## Au (Fm-3m, cubic), C_i diffusion
RPBE on rescaled r2SCAN geometries results
remark: the same calculation in r2SCAN missed its lab check on diffusivities
migration barrier for 3D diffusion without ZPE correction: 0.52 eV
3D diffusion barrier with r2SCAN zero-point correction: 0.49 eV

## (-111)-oriented monoclinic ZrO2 after surface hydroxylation (4.5 × 10¹⁴ OH/cm² in bridging sites), surface Zr atom (bonded to 6 O and H; 1.6 Å below the adsorbate-free surface's top heavy atom; one of 2 alike) beside intact adsorbed SiH4, coverage 0.75 × 10¹⁴ cm⁻²
HSE06 ΔSCF on r2SCAN+rVV10 geometries results
remark: its lab check passed, but had no case like this; its calibration, in a metal, may not carry over; a bond of the surface opens; less sure for a transition metal in a compound
Zr 3d5/2 BE (vs. E_vac of the adsorbate-free surface, one-point calibration to experiment): 186.07 eV

## Ga_Al near the Al2O3/Al0.25Ga0.75N(0001) interface, amorphous Al2O3 on Al0.25Ga0.75N(000-1) (N face), interface no. 2, 0.9 Å from the interface into the Al2O3, nearest neighbours 1 N + 3 O
DFT-HSE06 results
remark: one site in one model; shallow levels aren't counted
q (E_VBM ≤ E_F ≤ E_CBM, Al0.25Ga0.75N): 0.00 e

## amorphous gallium zinc oxide with an atomic Ga:Zn ratio of 1:2, Ga atom (with a share of the trapped electrons; neighbours O at 1.84, 1.88 and 2.14 Å; nearest metal Ga at 2.56 Å; 1.49 Å from the defect) at an O vacancy holding one H (charge -1; as H on metal; the missing O was bonded to 3 Ga; nearest metals Ga at 1.5 Å, Ga at 1.9 Å, Ga at 2.0 Å, Zn at 2.5 Å and Zn at 3.4 Å)
LAK on r2SCAN geometries results
remark: such values missed their lab check; a learned potential made the glass; it may ionize in a larger cell; metals trap two of the electrons, and in HSE06 such forms are almost never as stable as charge +1
⁷¹Ga quadrupole coupling constant (C_Q): 37.7 MHz
η_Q: 0.61

## (01-12)-oriented WC surface (P-6m2, hexagonal), WC-type, 16.1 Å thick slab, relaxed (1×1) surface cell, cleaved between atomic layers 0.41 Å apart, opposite faces C- and W-terminated, W atom 0.21 Å below the topmost atom of the C-terminated face
DFT-r2SCAN results
remark: r2SCAN probably overstates the clean faces' magnetism
outward displacement from the ideal bulk position: -0.07 Å
lateral atomic relaxation from the bulk-truncated position: 1.56 Å
partial charge from Bader analysis: 1.71 e
shortest W-C interatomic distance: 1.895 Å
magnetic moment on the atom: 0.04 Bohr magnetons

## amorphous phase of GeS2, reaction Ge-S + NH3 → Ge-NH2 + H-S of one molecule with one Ge-S bond, for one 2.42 Å Ge–S bond selected for low product energy, attacked Ge coordinated by 2 S, leaving S by 2 Ge, Ge–S–Ge angle 89°
transition-state theory on r2SCAN+rVV10 results
remark: not checked against measurements; a learned potential made the glass; may be several orders of magnitude too high; the highest of 2 saddles; includes a lasting rearrangement of the glass; no tunnelling or back reaction
log₁₀ of the pseudo-first-order rate constant per bond in s⁻¹, in equilibrium with gas at 1 bar and 25 °C: 0.2

## an In vacancy near the interface of Al2O3 on In0.5Ga0.5As(110), 2.6 Å into the In0.5Ga0.5As from interface 2, the lower (110) face of In0.5Ga0.5As against Al2O3, at a site bonded to 4 As
HISS results
remark: one site in one model; shallow levels aren't counted; includes a wider rearrangement of the stack; the defect moves or rebonds away from this site
q (E_VBM ≤ E_F ≤ E_CBM, In0.5Ga0.5As): -1 e

## one Br atom on free-standing graphene with a divacancy rebuilt as three pentagons and three heptagons
rev-vdW-DF2 on r2SCAN+rVV10 geometries results
remark: r2SCAN+rVV10 missed the one such barrier measured; bonds of the sheet break open; partly strain, at r2SCAN+rVV10's lattice constant
saddle-point energy for passage through the sheet relative to the isolated atom: 7.16 eV
energy at the through-sheet transition state with respect to half a Br2 molecule: 8.39 eV
relative energy of the penetration transition state, pristine-sheet adatom reference: 8.02 eV